Simulation summary

Task: estimate the ωB97M-V//ωB97X-D3(BJ) result for the gas-phase oxidative addition (OA) step [Ir(acac)(CO)] + CH3OH → [IrH(CH3O)(acac)(CO)] (acac: acetylacetonate).
Answer: Eckart tunneling correction factor for the highest transition state at 100 °C 1, Eckart tunneling correction factor for the highest transition state at 200 °C 1, Eckart tunneling correction factor for the highest transition state at 300 °C 1 and Eckart tunneling correction factor for the highest transition state at 400 °C 1

Task: estimate the LAK on r²SCAN geometries result for an O atom (neighbours Ga at 1.91 Å (which has 3 O), Ga at 2.00 Å (5 O), Zn at 2.05 Å (4 O), Zn at 2.17 Å (4 O); 3.16 Å from the defect) at an O vacancy (charge +1; the missing O was bonded to 1 In, 1 Ga and 2 Zn; nearest metals Ga at 1.6 Å, Zn at 1.9 Å, Zn at 2.3 Å, In at 2.7 Å and Ga at 3.5 Å) in amorphous mixed oxide of indium, gallium and zinc in the atomic proportions 1:3:2 (remark: not checked against measurements; a learned potential made the glass; this form is never the stable one in HSE06).
Answer: Fermi contact coupling A_iso of ¹⁷O -45.0 MHz, principal ¹⁷O HFCC (smallest in magnitude) -34.6 MHz, principal ¹⁷O hyperfine coupling constant of intermediate magnitude -34.8 MHz and largest-magnitude ¹⁷O A-tensor principal component -65.6 MHz

Task: estimate the DFT-HSE06 result for the Cr_Ga defect in indium gallium zinc oxide (InGaZnO4) [P2/m] (Ga and Zn ordered in rows, charge +2, spin 1/2, about Cs symmetry, nucleus: In with 6 O at 2.13 to 2.27 Å, 3.61 Å from the atom with the most spin, mean of 2 alike) (remark: the isotropic part lacks core polarization).
Answer: ¹¹⁵In isotropic hyperfine constant 18.2 MHz and axial component of the ¹¹⁵In hyperfine tensor, (A∥ − a_iso)/2 2.50 MHz

Task: estimate the HSE06 on r²SCAN+rVV10 geometries result for layered hexagonal AlN with Ge donors on 18.8% of the cation sublattice and compensating metal-site vacancies on 6.25% of it, flat layers imposed (stress-free, one quasi-random Al36Ge9N48 cell) (remark: this method missed its lab check).
Answer: computed band gap Eg (counting any defect levels) 3.55 eV

Task: estimate the r²SCAN+rVV10 result for rutile TiO2 codoped with 2 Sc_Ti and 1 Mo_Ti per 8 f.u. (lowest arrangement found, stress-free, space group Imm2) (remark: not checked against measurements).
Answer: average Ti bond length 1.927 Å, shortest Ti–X bond (X = any bonded atom) 1.803 Å, effective coordination number of Ti 5.3, maximum Ti displacement from the ideal position 0.28 Å, average Mo bond length 1.835 Å and shortest Mo–X bond (X = any bonded atom) 1.768 Å

Task: estimate the r²SCAN+rVV10//rev-vdW-DF2 result for the surface reaction C2H5(a) → CH3(a) + CH2(a) over Al-terminated TiAl(110) (γ phase) (remark: the same calculation in rev-vdW-DF2 missed its lab check; the slab's lower magnetic state isn't used).
Answer: energy barrier for the surface reaction from the adsorbed initial state 1.16 eV

Task: estimate the optB88-vdW//PBE0-D3(BJ) result for the gas-phase reaction Al(CH3)F2 → AlF + CH3F (remark: the same calculation in ωB97M-V missed its lab check on main-group barriers).
Answer: ΔH‡(298 K), single step 382.4 kJ/mol

Q: What does r²SCAN ΔSCF on r²SCAN+rVV10 geometries give for a surface O atom (bonded to H, O and Hf; donating an H bond to F; 0.2 Å below the adsorbate-free surface's top heavy atom) beside reacted XeF2 (split into Xe (on Hf) and 2 × F (on Hf)) on HfO2(-111) (monoclinic, hydroxylated, 2.3 terminal OH nm⁻² + 2.3 bridging OH nm⁻²) (coverage 0.76 per nm²) (remark: its lab check passed, but had no case like this; other products may be lower; less sure, as electrons probably drifted into a level that the hole pulls down)?
A: The O 1s binding energy (referenced to the vacuum level of the adsorbate-free surface, calibrated to one measured line) is 538.93 eV, the XPS chemical shift of O 1s from the substrate component is 3.72 eV and the O 1s XPS shift due to final-state effects, measured from the substrate's own peak is 0.48 eV.

Task: estimate the optB88-vdW//rev-vdW-DF2 result for the reaction Ti(cyclo[CCHCHCHCH])(N(CH3)2)3* → Ti(N(CH3)2)3* + cyclo[CCHCHCHCH]* on N/Ti-terminated TiN(100) (remark: the same calculation in rev-vdW-DF2 missed its lab check; no saddle, and the path may rise further; the top lies below the separated reactants or products).
Answer: barrier along the proposed path, relative to the adsorbed reactant 0.84 eV

Task: estimate the DFT-HSE06 result for the C_i–O_i pair in elemental silicon-I (charge +1, spin 1/2, about Cs symmetry, nucleus: O with 3 Si at 1.77 to 1.84 Å, part of the defect, 2.53 Å from the atom with the most spin) (remark: sensitive to the k-mesh).
Answer: isotropic hyperfine interaction with the oxygen-17 nucleus 3.13 MHz, ¹⁷O dipolar hyperfine coupling T (A∥ = a_iso + 2T) 0.39 MHz, quadrupolar coupling constant χ of oxygen-17 6.08 MHz, asymmetry parameter η 0.39, Voronoi spin population of the atom -0.001 electrons and local p-channel spin population (PAW-sphere projection) -0.003 electrons

Q: What does r²SCAN+rVV10 give for pivalic acid adsorbed on bare Mo(110) (1.12 nm² cell)?
A: The adsorption energy of the intact molecule, negative when bound is -2.17 eV.

Q: What does optB88-vdW//rev-vdW-DF2 give for Al(CH3)* on Al/Ir-terminated IrAl(110) (1.02 nm² cell) (remark: not checked against measurements)?
A: The average formation energy per adsorbed species at 1.0 per square nanometre, referred to solid aluminum and the gases CH4 and H2 is -1.36 eV, the average formation energy per adsorbed species at 2.9 per square nanometre, referred to solid aluminum and the gases CH4 and H2 is -1.34 eV, the average formation energy per adsorbed species at 3.9 per square nanometre, referred to solid aluminum and the gases CH4 and H2 is -1.31 eV, the average formation energy per adsorbed species at 5.9 per square nanometre, referred to solid aluminum and the gases CH4 and H2 is -1.23 eV, the average formation energy per adsorbed species at 6.8 per square nanometre, referred to solid aluminum and the gases CH4 and H2 is -1.11 eV and the average formation energy per adsorbed species at 7.8 per square nanometre, referred to solid aluminum and the gases CH4 and H2 is -0.95 eV.

Q: What does DFT-r2SCAN give for C on O's site next to C on O's site in beta-Ga2O3 [C2/m] (charge -2, at a 3-fold site of O, Ci but nearly C2h symmetry, local vibrational mode: the 2nd highest of 3, shared by the defect's C and C) (remark: its lab check passed, but had no case like this; may lie within the host's longitudinal optical band)?
A: The ¹²C→¹³C isotope shift of the harmonic frequency with both defect C atoms substituted is -31.0 cm^-1.

Q: What does RPBE//r²SCAN+rVV10 give for the etch reaction LiF(s) + 2 CO(g) → LiF(CO)2(g) of LiF (bulk) [Fm-3m] (remark: only r2SCAN+rVV10 has a lab check's verdict)?
A: The net reaction energy per atom removed is 1.78 eV.

Task: estimate the r²SCAN+rVV10 result for the reaction [C5H7O2]* + HfCp2Cl2 → Cl* + [C5H7O2]Hf(C5H5)2Cl* (HfCp2Cl2 = dichlorobis(cyclopentadienyl)hafnium) at a full inhibitor layer of acetylacetone (enol) (bound by Hacac → C5H7O2* + ½ H2; 2.7 per nm²) on clean W(110) (1.48 nm² cell) (remark: an unconfirmed saddle).
Answer: Hf–O distance of the forming or breaking bond in the activated complex 2.64 Å, Hf–Cl distance of the forming or breaking bond in the activated complex 2.60 Å and Cl–W distance of the forming or breaking bond in the activated complex 2.96 Å

Q: What does DFT-PBEsol give for the band of the antisymmetric Ru-C stretch of CH bonded to two C and Ru (one mode per cell) at the reacting site after the step O-H* + RuCp2 → O-Ru(C5H5)* + CpH on low-cristobalite SiO2(101) (single-silanol coverage: 4.9 nm⁻²) (1.6 nm² cell) (remark: not checked against measurements; the product may have lower forms)?
A: The IR intensity per cell with the field normal to the surface is 1.2 km/mol.

Q: What does LAK on r²SCAN geometries give for an O atom (bonded to 4 In at 2.16 to 2.29 Å) in amorphous indium-zinc oxide (5:1 In:Zn) (defect-free, quenched sample 2) (remark: such values missed their lab check; a learned potential made the glass; the sign means little, as η is near 1)?
A: The NQCC C_Q for ¹⁷O is -1.31 MHz.

Q: What does harmonic transition-state theory on optB88-vdW//rev-vdW-DF2 give for the reaction CHCCCH2CHC* → CCHCH2CC* + CH* on Ir(111) (remark: the same calculation in rev-vdW-DF2 missed its lab check on barriers)?
A: The log10 of the rate constant of the forward reaction in s⁻¹ at 200 °C is 0.5, the log10 of the rate constant of the forward reaction in s⁻¹ at 300 °C is 2.7, the log10 of the rate constant of the forward reaction in s⁻¹ at 400 °C is 4.3 and the log10 kb (s⁻¹ per site, unit coverages) at 300 °C is 1.0.

Q: What does rev-vdW-DF2 give for *CH2CO → *CH2C + *O over Ru(10-11) (remark: not checked against measurements)?
A: The energy of reaction with all species adsorbed separately is -0.86 eV.

Task: estimate the transition-state theory on CCSD(T)//PBE0-D3(BJ) result for the gas-phase reaction Y(OtBu)3 → Y(OH)(OtBu)2 + Me2C=CH2 (remark: not checked against measurements).
Answer: log10 of the high-pressure-limit unimolecular rate constant k∞ in s⁻¹ at 200 °C -18.2, log10 of the high-pressure-limit unimolecular rate constant k∞ in s⁻¹ at 300 °C -12.7 and log10 of the high-pressure-limit unimolecular rate constant k∞ in s⁻¹ at 400 °C -8.9

Q: What does DFT-r2SCAN give for Cl substituting for Cu at the metastable form of the coincidence interface of Al-terminated θ-CuAl2(001) with N-terminated WC-type TaN(0001) (one solute atom per 1.08 nm², matched at 3:15 surface cells, rotated by 15°, TaN strained by 0.1% and -3.7%) (remark: not checked against measurements; an idealized interface, with no sites tried inside the TaN; the clean interface may be only metastable; a lower structure may exist; the solute relaxes over 1 Å off that site)?
A: The minimum segregation energy over all sites, relative to a substitutional site in bulk CuAl2 (negative if bound) is -2.67 eV.

Q: What does DFT-r2SCAN give for Ge hopping between interstitial positions in CuAu-I ordered InGaAs2 (an ordered alloy, path: the lowest for long-range travel within one plane, charge +2) (remark: a rival form or path lies close; not checked against measurements)?
A: The ΔP_min, lowest principal value of the transition-state elastic dipole tensor less the orientational average of the ground-state one (P > 0 for expansion) is -4.3 eV, the ΔP2 (ΔP1 ≤ ΔP2 ≤ ΔP3), principal values of the saddle-point elastic dipole minus the orientation-averaged ground-state dipole, positive = expansive is -1.3 eV and the max. principal value of the migration dipole tensor, transition state minus orientational average of the ground state (> 0 for expansion) is 9.2 eV.

Task: estimate the r²SCAN on r²SCAN+rVV10 geometries result for a Hf atom (in C6H18HfN3; bonded to 3 N, and to 2 N of the surface) of the adsorbed product of the step N-H* + HfCp(NMe2)3 → N-Hf(NMe2)3* + CpH on β-Si3N4(0001) (6.0 NH2/nm², 6.0 NH/nm²) (coverage 0.67 per nm²) (remark: the product may have lower forms).
Answer: initial-state Bader charge of Hf (no core hole) 2.40 e, Q_Bader of Hf (final state, incl. core-hole charge) 2.39 e and screening electrons gained by the adsorbate with the core hole (Bader count, which overstates charge transfer) 0.33

Q: What does DFT-r2SCAN give for an asymmetric 82-degree grain boundary with boundary planes (-5 5 -6) and (2 1 -1) in theta-phase CuAl2?
A: The excess volume per unit interface area is 0.14 Å, the shortest aluminum-aluminum distance is 2.46 Å, the shortest aluminum-copper distance is 2.34 Å and the shortest copper-copper distance is 2.40 Å.

Task: estimate the DFT-r2SCAN result for O hopping between interstitial positions in zinc-blende ZnS (path: the lowest for long-range travel, charge 0) (remark: not checked against measurements).
Answer: diffusion barrier 1.44 eV, migration volume ΔVm = ∂Em/∂P 0.2 Å^3, strain derivative of the migration barrier for biaxial strain in the (001) plane (tensile positive), minimum over orientations -22 meV/%, dE_m/dε for in-plane biaxial strain, (001) plane (ε > 0 in tension, max. over orientations) 42 meV/%, minimum strain derivative of the migration barrier over orientations, uniaxial stress along [110] (tensile strain positive) -11 meV/% and highest change in migration barrier per unit tensile strain over all orientations, uniaxial stress along [110] 27 meV/%

Task: estimate the ωB97M-V/SMD//B3LYP-D4 with no outer waters result for the aqueous conversion of H4P2O7 (singlet, closed by a hydrogen bond from an acidic OH to another of its oxygens, protonated at phosphoryl O ×4) to H4P2O7 (singlet, protonated at phosphoryl O ×4) (ligand, in any protonation state: pyrophosphate) (remark: not checked against measurements).
Answer: ΔG°(25 °C) 1.4 kJ/mol

Task: estimate the PBE0-D3(BJ) on r²SCAN+rVV10 geometries result for the reaction B-O + H2 → B-H + H-O of one molecule with one B-O bond in borophosphosilicate glass (BPSG) with 3 B and 2 P atoms per 14 Si atoms (Si28B6P4O75 cell) (at one 1.35 Å bond picked for a low transition state, with the attacked B bonded to 3 O, and the leaving O to 1 B and 1 Si at an angle of 134° to the bond) (remark: not checked against measurements; the glass is a bond-switching model).
Answer: initial-state energy (molecule next to the bond) referenced to the free gas and the bare glass 0.14 eV

Task: estimate the r²SCAN-D4//ωB97X-D3(BJ) result for the reaction SiF(OH)2(g) → Si(OH)2(g) + F(g) (remark: not checked against measurements).
Answer: bond strength (BDE, 0 K) 4.82 eV

Task: estimate the PBEsol on r²SCAN+rVV10 geometries result for oxygen-deficient Mg-doped rutile TiO2 (1 Ti-site Mg and 1 O vacancy in 8 f.u.) (lowest arrangement found, (101) film clamped to the lattice of IrO2, space group P1, the ideal rutile cell's axes) (remark: not checked against measurements; for one orientation of the dopants).
Answer: mean O Born charge Z* parallel to a -2.82 e, average Born effective charge of O along the b axis -2.71 e and average c-axis Born charge of oxygen -3.16 e

Q: What does r²SCAN ΔSCF on r²SCAN+rVV10 geometries give for a surface Al atom (bonded to 6 Ru and 3 Al, and to 2 Si of the adsorbate; level with the adsorbate-free surface's top heavy atom) beside reacted trisilylamine (split into H4NSi3 (on Al and Ru) and 5 × H (on Ru)) on bare RuAl(110) (coverage 1.00 per nm²) (remark: its lab check passed, but had no case like this; its calibration, in a metal, may not carry over; other products may be lower)?
A: The EB(Al 2p3/2) (EF = 0, calibrated to one experimental line) is 72.20 eV.

Task: estimate the HSE06 on r²SCAN+rVV10 geometries result for a freestanding (001)-oriented Hf0.5Zr0.5O2 thin film 6 cation layers thick, cut from the ferroelectric orthorhombic Pca2_1 phase (polar axis c, Hf and Zr in alternate planes, with 1 × (F⁻ added on the positive face and H⁺ added on the negative face) per 26 Å² cell) (remark: not checked against measurements).
Answer: surface energy (mean of both faces, relative to the crystal and free HF at 0 K) 1.12 J/m^2, ΔE vs. bulk m-phase (P21/c) and free HF at 0 K 374.3 meV per cation and bulk energy of the parent phase with respect to monoclinic P21/c bulk 67.1 meV per cation

Q: What does ωB97M-V//ωB97X-D3(BJ) give for gaseous Hf(SMe)3 (name: tris(methanethiolato)hafnium) (remark: not checked against measurements; a ground state's spin is unsure)?
A: The adiabatic EA is 0.76 eV.